Calculated properties

magnesium manganese fluoride MgMnF4 [#36]
functional: DFT-PBE
net spin moment: 0.00 μB/atom

Ca2YCu3Ge3 [P-62m]
functional: DFT-PBE
net spin moment: 0.00 μB/atom